Simulation summary

fluorosilicate glass (SiOF) with 7 atomic percent fluorine (model composition Si₃₆F₈O₆₈), one NH3 molecule, at one cell's bottleneck, in a ring of 10 Si and 10 O atoms, centred 2.28 Å from the nearest atom of the undisturbed glass, closest contact H to O 2.07 Å, at the transition state
functional: r2SCAN+rVV10
remark: the glass is a bond-switching model
harmonic wavenumber of the guest with the glass held still (7th highest mode): 390 cm-1
harmonic wavenumber of the guest with the glass held still (8th highest mode): 340 cm-1
harmonic wavenumber of the guest with the glass held still (9th highest mode): 300 cm-1
harmonic wavenumber of the guest with the glass held still (10th highest mode): 200 cm-1
harmonic wavenumber of the guest with the glass held still (11th highest mode): 150 cm-1